Simulation summary

Mn4C5 in I4/m by r2SCAN+SOC => net spin moment 0.84 μ_B/atom